{"compound": "ScCo2Sb", "space_group": "Fm-3m, cubic", "method": "r2SCAN", "maximum magnetic moment on an individual atom [μ_B]": 1.27, "μ_0M_s [T]": 0.39, "magnitude of the spin polarization at the Fermi level [%]": 100, "energy gain of the FM state over the most stable alternative spin configuration [meV per magnetic atom]": 146}
{"compound": "Ag15InSn7TcSe8S16", "space_group": "P1", "method": "r2SCANh", "remark": "the magnetic order is undecided", "maximum magnetic moment on an individual atom [μ_B]": 3.32, "μ_0M_s [T]": 0.05}
{"compound": "FeCoP", "space_group": "F-43m", "method": "r2SCAN", "maximum magnetic moment on an individual atom [μ_B]": 3.00, "μ_0M_s [T]": 1.23, "magnitude of the spin polarization at the Fermi level [%]": 100, "energy gain of the FM state over the most stable alternative spin configuration [meV per magnetic atom]": 126}
{"compound": "cubic gadolinium pyrogermanate", "method": "HSE06", "maximum magnetic moment on an individual atom [μ_B]": 6.82, "μ_0M_s [T]": 0.00, "energy gain of the FM state over the most stable alternative spin configuration [meV per magnetic atom]": -2}
{"compound": "GdSiS3", "space_group": "P21/c, monoclinic", "method": "r2SCAN", "remark": "the magnetic order is undecided", "maximum magnetic moment on an individual atom [μ_B]": 6.98, "μ_0M_s [T]": 0.00, "energy gain of the FM state over the most stable alternative spin configuration [meV per magnetic atom]": 0.0}
{"compound": "TiNiRh2", "space_group": "P4/mmm", "method": "r2SCAN", "remark": "the magnetic order is undecided", "maximum magnetic moment on an individual atom [μ_B]": 0.28, "μ_0M_s [T]": 0.00, "magnitude of the spin polarization at the Fermi level [%]": 0.00, "energy gain of the FM state over the most stable alternative spin configuration [meV per magnetic atom]": -1}
{"compound": "Ni2Pd4AgAu3", "space_group": "P4mm, tetragonal", "method": "r2SCAN+rVV10", "remark": "the magnetic order is undecided", "maximum magnetic moment on an individual atom [μ_B]": 0.90, "μ_0M_s [T]": 0.16, "magnitude of the spin polarization at the Fermi level [%]": 33, "energy gain of the FM state over the most stable alternative spin configuration [meV per magnetic atom]": 1}
{"compound": "Fe3Pd2Au", "space_group": "C2/m, monoclinic", "method": "r2SCAN", "maximum magnetic moment on an individual atom [μ_B]": 3.20, "μ_0M_s [T]": 1.35, "magnitude of the spin polarization at the Fermi level [%]": 60, "energy gain of the FM state over the most stable alternative spin configuration [meV per magnetic atom]": 25}
{"compound": "Mg32CrV7O40", "space_group": "P2/m, monoclinic", "method": "r2SCANh", "remark": "the magnetic order is undecided", "maximum magnetic moment on an individual atom [μ_B]": 3.14, "μ_0M_s [T]": 0.02, "energy gain of the FM state over the most stable alternative spin configuration [meV per magnetic atom]": -42}
{"compound": "Sc3Zr3Ni2", "space_group": "Amm2, orthorhombic", "method": "r2SCAN", "remark": "the magnetic order is undecided", "maximum magnetic moment on an individual atom [μ_B]": 0.24, "μ_0M_s [T]": 0.00, "magnitude of the spin polarization at the Fermi level [%]": 0.00, "energy gain of the FM state over the most stable alternative spin configuration [meV per magnetic atom]": -3}
{"compound": "cubic antiperovskite Sr3PbN", "method": "r2SCAN", "maximum magnetic moment on an individual atom [μ_B]": 0.24, "μ_0M_s [T]": 0.04, "magnitude of the spin polarization at the Fermi level [%]": 44, "energy gain of the FM state over the most stable alternative spin configuration [meV per magnetic atom]": 7}
{"compound": "Bi3Ge3O11", "space_group": "Pn-3, cubic", "method": "r2SCAN", "remark": "the magnetic order is undecided", "maximum magnetic moment on an individual atom [μ_B]": 0.06, "μ_0M_s [T]": 0.03, "magnitude of the spin polarization at the Fermi level [%]": 46}
{"compound": "Cu2Ni2TeO6", "space_group": "C2/m, monoclinic", "method": "r2SCAN+U", "maximum magnetic moment on an individual atom [μ_B]": 1.68, "μ_0M_s [T]": 0.00, "energy gain of the FM state over the most stable alternative spin configuration [meV per magnetic atom]": -5}
{"compound": "Ti2Fe3Al", "space_group": "P63/mmc, hexagonal", "method": "r2SCAN", "maximum magnetic moment on an individual atom [μ_B]": 2.18, "μ_0M_s [T]": 0.51, "magnitude of the spin polarization at the Fermi level [%]": 24}
{"compound": "Fe3Pt13", "space_group": "Amm2, orthorhombic", "method": "r2SCAN", "maximum magnetic moment on an individual atom [μ_B]": 3.49, "μ_0M_s [T]": 0.74, "magnitude of the spin polarization at the Fermi level [%]": 31, "energy gain of the FM state over the most stable alternative spin configuration [meV per magnetic atom]": 21}
{"compound": "FeCo3Pt2", "space_group": "Cmmm", "method": "r2SCAN", "maximum magnetic moment on an individual atom [μ_B]": 3.18, "μ_0M_s [T]": 1.47, "magnitude of the spin polarization at the Fermi level [%]": 61, "energy gain of the FM state over the most stable alternative spin configuration [meV per magnetic atom]": 64}
{"compound": "NaMn5Al4Si5O20(AsO4)", "space_group": "I-4c2, tetragonal", "method": "r2SCAN+U", "remark": "the magnetic order is undecided", "maximum magnetic moment on an individual atom [μ_B]": 4.36, "μ_0M_s [T]": 0.15, "energy gain of the FM state over the most stable alternative spin configuration [meV per magnetic atom]": -2.4}
{"compound": "FeIn2SnO6", "space_group": "Ibca", "method": "r2SCAN+U", "maximum magnetic moment on an individual atom [μ_B]": 3.46, "μ_0M_s [T]": 0.00, "energy gain of the FM state over the most stable alternative spin configuration [meV per magnetic atom]": -3}
{"compound": "Fe2Co13", "space_group": "P-1, triclinic", "method": "r2SCAN", "maximum magnetic moment on an individual atom [μ_B]": 2.91, "μ_0M_s [T]": 2.08, "magnitude of the spin polarization at the Fermi level [%]": 61, "energy gain of the FM state over the most stable alternative spin configuration [meV per magnetic atom]": 81}
{"compound": "TaTeSe", "space_group": "P-3m1, trigonal", "method": "r2SCAN+rVV10", "maximum magnetic moment on an individual atom [μ_B]": 0.39, "μ_0M_s [T]": 0.00, "magnitude of the spin polarization at the Fermi level [%]": 0.00, "energy gain of the FM state over the most stable alternative spin configuration [meV per magnetic atom]": -8}
{"compound": "Mn6Co5Ga", "space_group": "Cmmm, orthorhombic", "method": "r2SCAN", "maximum magnetic moment on an individual atom [μ_B]": 3.30, "μ_0M_s [T]": 2.15, "magnitude of the spin polarization at the Fermi level [%]": 48, "energy gain of the FM state over the most stable alternative spin configuration [meV per magnetic atom]": 71}
{"compound": "Na5TlCo2Hf2V6O24", "space_group": "C2/c, monoclinic", "method": "r2SCAN+U", "remark": "the magnetic order is undecided", "maximum magnetic moment on an individual atom [μ_B]": 2.61, "μ_0M_s [T]": 0.14, "energy gain of the FM state over the most stable alternative spin configuration [meV per magnetic atom]": 0.0}
{"compound": "KHf3Ti6Sn2Bi3", "space_group": "C2/m", "method": "r2SCAN", "maximum magnetic moment on an individual atom [μ_B]": 0.98, "μ_0M_s [T]": 0.00, "magnitude of the spin polarization at the Fermi level [%]": 0.00}
{"compound": "BaNdFeO4", "space_group": "Pnma, orthorhombic", "method": "r2SCAN+U", "remark": "4f moments left out", "maximum magnetic moment on an individual atom [μ_B]": 3.74, "μ_0M_s [T]": 0.00, "energy gain of the FM state over the most stable alternative spin configuration [meV per magnetic atom]": -69}